## Mn₃AlC (Pm3̄m), reaction: uptake_O2
the RPA on a reaction (on r2SCAN's orbitals) results
RPA-calculated energy liberated on incorporation of O₂: 10.66 eV per molecule